Calculated properties

freestanding HfO2 membrane with (100) faces and 8 cation layers, derived from the tetragonal P42/nmc polymorph, 1 O removed from each face of the 37 Å² slab cell with 2 F added for each one, indexed using cell edges of 3.6, 3.6 and 5.2 Å by r2SCAN+rVV10 (remark: not checked against measurements; it may have no barrier to the lower form; only metastable) → interlayer relaxation between cation layers 7 and 8 relative to the bulk (numbered from the surface with the higher vacuum level) -19.6 %
a free-standing (011) film of 8 cation layers cut from polar orthorhombic (Pca21) Hf0.5Zr0.5O2, polar axis c, Hf and Zr in alternate planes, with 1 × (F⁻ added on the positive face and O replaced by F on the negative face) per 37 Å² cell by r2SCAN+rVV10 (remark: not checked against measurements) → deviation of the cation interplanar spacing d_7,8 from its bulk value (planes indexed from the surface with positive polarization charge) -9.5 %
free-standing (011) slab of polar orthorhombic (Pca21) ZrO2 with 8 cation layers, polar along c, 1 × (2 N in place of 3 O) on each face of the 38 Å² cell by r2SCAN+rVV10 (remark: not checked against measurements; it may have no barrier to the lower form; only metastable) → deviation of the cation interplanar spacing d_7,8 from its bulk value (planes indexed from the surface with positive polarization charge) -7.7 %
free-standing (110) film of 16 cation layers cut from zinc blende (F-43m) GaN, 4.5 x 4.5 x 4.5 Å reference cell for hkl, uncovered surfaces by r2SCAN+rVV10 (remark: this method missed its lab check) → percent change in the distance between cation planes 7 and 8 with respect to the bulk (counting inward from each surface and averaging the two) -0.1 %, percent change in the distance between cation planes 8 and 9 with respect to the bulk (counting inward from each surface and averaging the two) -0.1 %
free-standing rs-AlN(110) (bulk space group Fm-3m, thickness of 16 cation layers), clean surface by r2SCAN+rVV10 (remark: this method missed its lab check) → percent change in the distance between cation planes 7 and 8 with respect to the bulk (counting inward from each surface and averaging the two) -0.1 %, percent change in the distance between cation planes 8 and 9 with respect to the bulk (counting inward from each surface and averaging the two) 0.2 %
free-standing β-Ga2O3 (010) slab (C2/m phase) with 10 cation layers, orientation given for a 12.2 × 3.0 × 5.8 Å bulk cell, each surface carrying 3 adsorbed HCl per 69 Å² by r2SCAN+rVV10 (remark: not checked against measurements; sensitive to the arrangement of H) → interlayer relaxation between cation layers 7 and 8 relative to the bulk (numbered from the surface with the higher vacuum level) 0.1 %, interlayer relaxation between cation layers 8 and 9 relative to the bulk (numbered from the surface with the higher vacuum level) 1.0 %, interlayer relaxation between cation layers 9 and 10 relative to the bulk (numbered from the surface with the higher vacuum level) -2.4 %